Calculated properties

compound & symmetry & method & result \\
\hline
PtZn2 & Pnma & r2SCAN & shortest Pt–Zn bond length 2.62 angstrom \\
PuAgKCl$_{6}$ & P$\bar{3}$1c & r²SCAN+rVV10 & shortest Pu–Cl bond length 2.61 angstrom; shortest Ag–Cl bond length 2.73 angstrom; shortest K–Cl bond length 3.06 angstrom \\
SnHgCs$_{2}$I$_{4}$ & C2/m & r²SCAN+rVV10 & shortest Sn–I bond length 3.16 angstrom; shortest Cs–Hg bond length 3.79 angstrom \\
Ti$_{2}$PdSe$_{6}$ & C2/m & r²SCAN+rVV10 & shortest Pd–Se bond length 2.44 angstrom; shortest Ti–Se bond length 2.56 angstrom \\